We ran DFT-PBEsol on SmAu2Si2 [No. 139] and found that its average volume per atom is 18.6 A^3/atom. We ran DFT-r2SCAN on a Sr_i^{×} center in Sr5Pd2Ag [No. 69] (32-atom cell) and found that its DOS near EF (about ±0.4 eV) is 0.609 states/eV per atom. When a Bi_Se center (site 3 of 3) in Cd5ZnS3Se3 [No. 146] (1 in 12) is calculated with r2SCAN+D3(BJ)-ATM, the cell spin magnetic moment is 1 μB and the maximum local spin moment is 0.277 μB. We ran DFT-HSE06 on a Ge_Si center in LaRhSi [No. 198] (1 in 8) and found that its DOS near EF (about ±0.4 eV) is 0.311 states/eV per atom. We ran rev-vdW-DF2 on MgY6Ru5 [No. 71] and found that its DOS near EF (about ±0.4 eV) is 0.639 states/eV per atom. When the (100) surface plane of MoCoP [No. 62] (8.6 Å film) is calculated with DFT-r2SCAN, the E_vac − EF is 4.94 eV. When the (10-10) surface of Zn6S5Se [P31m] (5.7 Å film) is calculated with DFT-HSE06, the calculated smallest valence-to-conduction band gap at the same k-point is 3.720 eV. When the (010) surface plane of BaLaAgS3 [No. 11] (4.2 Å film) is calculated with r2SCAN+D4+SOC (remark: doubtful: it includes the strain energy of another functional's geometry), the E_surf is 0.59 J m-2. When a Be_Ga center (4-fold site) in monoclinic gallium sesquioxide (1 in 16) is calculated with DFT-HSE06, the calculated occupied-unoccupied gap is 2.252 eV, the cell spin magnetic moment is 1 μB and the maximum local spin moment is 0.810 μB. When BaPd5Au7 [No. 44] is calculated with PET-OMat-S (machine-learned potential), the incompressibility is 105 GPa. When MnNiSn [No. 216] is calculated with DFT-r2SCAN, the average volume per atom is 17.1 A^3/atom. Experimentally, TaNO (P21/c) has a band gap of 2.4 eV. When β-TaNO [No. 14] is calculated with DFT-HSE06, the calculated band gap is 3.13 eV. We ran DFT-r2SCAN on Pt2BiSb [P-6m2] and found that its lattice parameter along the a axis is 4.283 angstrom and its c-axis length is 5.540 angstrom. We ran r2SCAN+D3(BJ)-ATM on the (110) surface plane of VNbO4 [No. 12] (3.7 Å film) and found that its VBM depth below vacuum is 5.09 eV. We ran DFT-r2SCAN on ordered Y2HfAs2.5P0.5 [No. 8] and found that its average volume per atom is 22.4 A^3/atom. When a sheet of VSnPtS6 [Cm] (1 layer) is calculated with r2SCAN+D3(BJ) (remark: doubtful: it includes the strain energy of another functional's geometry), the heat of formation is -0.57 eV per atom. When a Cd_In center in ordered LaPd2In0.5Al0.5 [No. 164] (1 in 4) is calculated with AM05, the DOS near EF (about ±0.4 eV) is 0.538 states/eV per atom. When the (100) surface plane of Np2Pd2In [No. 127] (7.5 Å film) is calculated with DFT (LDA) (remark: not the ground state), the DOS spin polarization near EF is 81.44 % and the maximum local spin moment is 3.675 μB. When Ag2SnAsSe4 [No. 1] is calculated with DFT-r2SCAN (remark: doubtful: the cell's symmetry or starting geometry may have kept it from a lower structure), the DOS near EF (about ±0.4 eV) is 0.378 states/eV per atom. We ran DFT (LDA) on a W_Ge center (site 1 of 2) in germanium [No. 96] (1 in 48) (remark: doubtful: it includes the strain energy of another functional's geometry) and found that its ΔE_sub is 3.83 eV. We ran DFT-HSE06 on a Va_O^{×} center (site 3 of 4) in Be2La2O5 [No. 15] (36-atom cell, from the pure elements) and found that its E_f is 6.72 eV. We ran PBE0 on K substituting for Cs (site 3 of 4) in Cs2PbO2 [P-1] (1 in 16) and found that its calculated largest eigenvalue gap in the neighborhood of the Fermi level is 3.395 eV and its calculated occupied-unoccupied gap is 3.395 eV. We ran DFT-PBEsol on the (10-11) surface of Ag6Cu [R-3] (14.2 Å film) and found that its E_vac − EF is 4.29 eV. When a Va_O^{×} center (site 2 of 6) in In2CrMnO6 [No. 1] (30-atom cell) is calculated with DFT-PBEsol, the cell spin magnetic moment is 21 μB and the maximum local spin moment is 3.495 μB. We ran HISS on Cu8In [No. 139] and found that its DOS near EF (about ±0.2 eV) is 0.224 states/eV per atom. When a Pd_i^{×} center in Ba2SrPd9 [No. 12] (36-atom cell, from the pure elements) is calculated with PET-MAD-S 1.6 (machine-learned potential), the E_f is 1.92 eV. When a sheet of As2OS2 [No. 1] (1 layer) is calculated with rVV10, the heat of formation is -0.46 eV per atom. When a Tl_Cs^{×} center in Cs2TlMnCl6 [No. 225] (40-atom cell, from the pure elements) is calculated with DFT-r2SCAN, the E_f is 2.62 eV. When Mn3Fe5 [No. 25] is calculated with MACE-MPA-0 (machine-learned potential), the heat of formation is 0.02 eV per atom. We ran DFT-r2SCAN on Si4CSn3 [No. 115] and found that its DOS near EF (about ±0.4 eV) is 0.222 states/eV per atom. When the (11-20) surface of Ru3PtAl4 [R-3m] (10.5 Å film) is calculated with DFT-PBEsol, the DOS near EF (about ±0.2 eV) is 0.580 states/eV per atom. We ran WC on TaVCrC2 [R3m] and found that its calculated band gap is 0.00 eV.